First-principles data

## aqueous conversion of [Sc(NH3)(H2O)7]³⁺ (square antiprismatic, singlet) to [Sc(NH3)(H2O)6]³⁺ (capped trigonal prismatic, singlet), water gained or lost referenced to the liquid
ωB97M-V/SMD//B3LYP-D4 with no outer waters results
remark: not checked against measurements
ΔG⦵ at 25 °C: -6.4 kJ/mol

## aqueous conversion of [CoCl3(OH)(H2O)2]⁻ (octahedral, singlet) to [CoCl3(OH)(H2O)]⁻ (trigonal bipyramidal, quintet), water gained or lost referenced to the liquid
ωB97M-V/SMD//B3LYP-D4 with no outer waters results
remark: not checked against measurements; a closed shell was kept, though an open one is lower
ΔG⦵ at 25 °C: -25.0 kJ/mol

## the aqueous conversion of [NbO(C2H3O2)(OH)2(H2O)] (distorted octahedral, singlet, ligand bound by 2 carboxyl O) to [NbO(C2H3O2)(OH)2] (square pyramidal, singlet, ligand bound by 2 carboxyl O), balanced by liquid water; ligand, in any protonation state: acetate
r²SCAN-D4/SMD//B3LYP-D4 with no outer waters results
remark: not checked against measurements
ΔG⦵ at 25 °C: 12.0 kJ/mol

## aqueous conversion of [TiO(C2O4)(OH)2]²⁻ (distorted square pyramidal, singlet, ligand bound by 2 carboxyl O) to [TiO(C2O4)(OH)2(H2O)]²⁻ (octahedral, singlet, ligand bound by 2 carboxyl O), balanced by liquid water; ligand, in any protonation state: oxalate
ωB97M-V/SMD//B3LYP-D4 with no outer waters results
remark: not checked against measurements
ΔG⦵ at 25 °C: 19.4 kJ/mol

## aqueous conversion of [Mn(NH3)4(H2O)2]²⁺ (octahedral, sextet) to [Mn(NH3)4(H2O)]²⁺ (trigonal bipyramidal, sextet), water gained or lost referenced to the liquid
PBE0-D3(BJ)/SMD//B3LYP-D4 with no outer waters results
remark: not checked against measurements
ΔG⦵ at 25 °C: -0.5 kJ/mol

## aqueous conversion of [Ga(C3H4N2)(OH)(H2O)4]²⁺ (octahedral, singlet, ligand bound by 1 ring N, protonated at ring N) to [Ga(C3H4N2)(OH)(H2O)3]²⁺ (trigonal bipyramidal, singlet, ligand bound by 1 ring N, protonated at ring N), balanced by liquid water; ligand, in any protonation state: pyrazole
PBE0-D3(BJ)/SMD//B3LYP-D4 with no outer waters results
remark: not checked against measurements
ΔG⦵ at 25 °C: 16.5 kJ/mol

## aqueous conversion of [HfCl3(OH)(H2O)2] (octahedral, singlet) to [HfCl3(OH)(H2O)3] (pentagonal bipyramidal, singlet), water gained or lost referenced to the liquid
ωB97M-V/SMD//B3LYP-D4 with no outer waters results
remark: not checked against measurements
ΔG⦵ at 25 °C: 12.9 kJ/mol

## aqueous conversion of [ScF2(H2O)4]⁺ (octahedral, singlet) to [ScF2(H2O)6]⁺ (dodecahedral, singlet), water gained or lost referenced to the liquid
ωB97M-V/SMD//B3LYP-D4 with 12 explicit outer waters and a learned potential's vibrations results
remark: not checked against measurements; unsure by about 10 kJ/mol
ΔG⦵ at 25 °C: 36.0 kJ/mol